Computed values

| formula | symmetry | system | theory | remark | change in the relaxed work of separation per Zn atom (its segregation energy from the crystal to the new surface, negative if it embrittles) [eV] | relative change in the relaxed work of separation (from the pure crystal's) [%] |
|---|---|---|---|---|---|---|
| rhodium | Fm-3m, no. 225 | (111) cleavage through a layer of substitutional Zn on Rh sites, 4.0 Zn atoms/nm² (1 per 4 primitive surface cells), charge-neutral supercell, cleaved between atomic layers 2.19 Å apart | RPBE on rescaled r2SCAN geometries | the same calculation in r2SCAN missed its lab check; may be of another magnetic state | -0.38 | -6.4 |